{"formula": "NiPd₂PtSi₄", "sg": "Pm", "case": "(001) biaxial strain, ε∥ = +1.5%, ε⊥ = 0", "xc": "SevenNet-l3i5 (machine-learned potential)", "strain energy Es [meV per atom]": 6.197, "⟨σ∥⟩ (tension positive) [GPa]": 4.396}